CaWO4 (space group I41/a) / N12 / calculated band gap 4.16 eV